Computed values

When a neutral germanium vacancy in beta-germanium nitride (28-atom simulation cell, Ge-rich chemical potentials) is calculated with MACE-MPA-0 (machine-learned potential), the defect formation energy is 8.6 eV.